Computed values

Compound & Space group & System & Functional & Remark & Result & experiment \\
\hline
ordered Ga$_{0.25}$Al$_{0.75}$N & No. 12 & - & WC & doubtful & harmonic mean of the directional hole effective masses 0.797 m_e & - \\
CdHfSiO$_5$ & No. 15 & - & HSE & - & theoretical lowest direct band-gap energy E$_{dir}$ 4.691 eV; harmonic mean of the directional hole effective masses 2.177 m_e & - \\
CaAu$_4$In$_2$Sn & No. 166 & - & PET-OMat-S (machine-learned potential) & - & minimum optical phonon frequency ω$_{min}$ at the Γ point (imaginary modes negative) 23.76 cm^-1 & - \\
YRu$_2$BP & No. 63 & - & PBEsol+U+SOC & - & near-Fermi-level density of states (DOS, window half-width ≈ 0.2 eV) 0.476 states/eV per atom & - \\
Cu$_2$NbVO$_6$ & No. 146 & -1.5% uniaxial strain along [0001] & GGA-PBEsol & doubtful & harmonic mean of the directional hole effective masses 2.614 m_e & - \\
Mg$_2$C (dimagnesium carbide) & No. 225 & -2.25% biaxial strain in the (001) plane & HSE & - & volumetric mass density 2.658 g/cm3; average nearest-neighbour interatomic distance 2.309 angstrom; shortest bond length from C to its first coordination sphere 2.309 angstrom; maximum first-shell C–neighbour separation r$_{max}$ 2.309 angstrom; out-of-plane strain ε$_⊥$ for the (001) orientation 0.035 % & unstrained Mg2C (cubic, Fm-3m): density = 2.503 g/cm³ \\
CsNa$_2$OCl & No. 127 & - & MACE-MPA-0 (machine-learned potential) & - & C44 7.09 GPa; maximum phonon frequency at Γ (simulation cell) 311.1 cm^-1; Poisson's ratio (Hill) 0.294; v$_L$ (polycrystal) 4.013 km/s; transverse wave speed c$_T$ in a polycrystalline solid 2.166 km/s; θ$_D$ from the mean sound velocity 244.0 K & - \\
ScAgCu$_2$F$_8$ & No. 82 & +3.6% biaxial strain in the (001) plane, other dimensions held & MACE-MPA-0 (machine-learned potential) & - & strain energy per atom 19.78 meV per atom; mean in-plane normal stress in the tension-positive convention 6.362 GPa & - \\
CrSiS$_3$ & No. 148 & - & r2SCAN+rVV10 & not the ground state & heat of formation -0.89 eV per atom & - \\
Ti$_2$TaW$_6$ & No. 12 & - & PBEsol+DMFT & - & highest long-lived on-site d-electron moment in the paramagnetic (PM) phase 0.128 μB; largest instantaneous d-shell magnetic moment 1.594 μB; QP mass enhancement 1.060 & - \\
BaAs$_2$O$_6$ & No. 15 & - & DD-r2SCANH & - & theoretical lowest direct band-gap energy E$_{dir}$ 6.571 eV & - \\
CaIn$_2$Po$_4$ & No. 97 & - & r²SCAN & - & volume per atom 37.1 Å³ per atom & - \\
CuAg$_3$Cd$_2$Ge$_2$S$_4$Se$_4$ & No. 5 & - & GGA-PBEsol & doubtful: the gap is so narrow that the bands may be crossed or inverted & theoretical lowest direct band-gap energy E$_{dir}$ 0.035 eV & - \\
Sc$_2$MnCo$_3$ & No. 65 & - & GGA-PBEsol & - & heat of formation -0.20 eV per atom & - \\
PbZnS$_2$ & No. 156 & at 2 GPa & HSE06@PBE & - & theoretical lowest direct band-gap energy E$_{dir}$ 2.079 eV & - \\
ordered BeZnS$_{1.5}$Se$_{0.5}$ & No. 156 & - & GGA-PBEsol & - & volume per atom 17.4 Å³ per atom & - \\
Ti3HfCN3 & P4/mmm & +1.5% uniaxial strain along [110] & HSE & - & theoretical energy gap 0.00 eV & - \\
Ga$_2$SbBi & No. 115 & - & PET-OMAD-S (machine-learned potential) & - & C44 28.29 GPa; Poisson's ratio (Hill) 0.292; v$_L$ (polycrystal) 3.297 km/s; transverse wave speed c$_T$ in a polycrystalline solid 1.787 km/s; θ$_D$ from the mean sound velocity 191.0 K & - \\
Ag2ZnSnS4 & I-42m & - & LDA & - & volume per atom 21.9 Å³ per atom & - \\
Mn$_3$GaVSe$_8$ & No. 160 & +0.5% biaxial strain in the (0001) plane & r²SCAN & doubtful & near-Fermi-level density of states (DOS, window half-width ≈ 0.4 eV) 0.292 states/eV per atom; DOS spin polarization near E$_F$ 39.89 %; largest on-site spin moment 3.018 μB & - \\
TaCuSi & No. 194 & - & r²SCAN & - & volumetric mass density 10.71 g/cm3; average nearest-neighbour interatomic distance 2.393 angstrom; lattice parameter along the a axis 3.821 angstrom; lattice parameter c 6.686 angstrom; average distance from the Ta site to its 12 nearest neighbors 2.768 angstrom & - \\
Ba2RuHgO6 & Fm-3m & - & vdW-DF2 & - & magnetic moment 0.20 μB per atom & - \\
Co$_5$Pd$_3$ & No. 160 & no spin & optPBE-vdW & doubtful: it includes the strain energy of another functional's geometry & energy difference ΔE relative to the calculation started from ferromagnetic (FM) order 326.1 meV per Co atom & - \\
In$_3$BiTe$_2$ & No. 139 & - & GGA-PBEsol & - & heat of formation -0.19 eV per atom & - \\